1. CaYNiGa2Si (space group I-4m2), (001) surface, no spin: r2SCAN meta-GGA E_surf 0.5 J/m2